DFT results

With rev-vdW-DF2, we obtain for Al(CH3)2Cl adsorbed on the Al-terminated Ni2Al3(10-11) surface (remark: this method missed its lab check on binding energies) a harmonic free energy of adsorption at 10 Pa (200 °C) of -0.34 eV, a harmonic free energy of adsorption at 10 Pa (300 °C) of -0.06 eV and a harmonic free energy of adsorption at 10 Pa (400 °C) of 0.22 eV.
With rev-vdW-DF2, we obtain for CH3CH(CH3)NC(CH3)NC(CH3)CH3 adsorbed on the Al-terminated NiAl(100) surface (remark: this method missed its lab check on binding energies) a harmonic free energy of adsorption at 10 Pa (200 °C) of -1.95 eV, a harmonic free energy of adsorption at 10 Pa (300 °C) of -1.62 eV and a harmonic free energy of adsorption at 10 Pa (400 °C) of -1.30 eV.
Calculations on adsorbed AlCl3 on Ni(111) with optB88-vdW//rev-vdW-DF2 (remark: the same calculation in rev-vdW-DF2 missed its lab check on binding energies; some starts fell apart, so it may be short-lived) yield a harmonic free energy of adsorption at 10 Pa (200 °C) of -0.63 eV, a harmonic free energy of adsorption at 10 Pa (300 °C) of -0.38 eV and a harmonic free energy of adsorption at 10 Pa (400 °C) of -0.15 eV.
Calculations on adsorbed RhCl(PF3)2 on Rh(100) with rev-vdW-DF2 (remark: this method missed its lab check on binding energies; a bond is so stretched that an adsorbate may be little more than its pieces; some starts fell apart, so it may be short-lived) yield a harmonic free energy of adsorption at 10 Pa (200 °C) of -2.59 eV, a harmonic free energy of adsorption at 10 Pa (300 °C) of -2.32 eV and a harmonic free energy of adsorption at 10 Pa (400 °C) of -2.05 eV.
Calculations on AlBrCl2 adsorbed on Al-terminated D023-ZrAl3(110) with rev-vdW-DF2 (remark: this method missed its lab check on binding energies) yield a harmonic free energy of adsorption at 10 Pa (200 °C) of -0.94 eV, a harmonic free energy of adsorption at 10 Pa (300 °C) of -0.68 eV and a harmonic free energy of adsorption at 10 Pa (400 °C) of -0.42 eV.
Calculations on CH4 on the Al/Ru-terminated (110) surface of RuAl with rev-vdW-DF2 (remark: this method missed its lab check on binding energies) yield a harmonic free energy of adsorption at 10 Pa (200 °C) of 0.65 eV, a harmonic free energy of adsorption at 10 Pa (300 °C) of 0.82 eV and a harmonic free energy of adsorption at 10 Pa (400 °C) of 0.98 eV.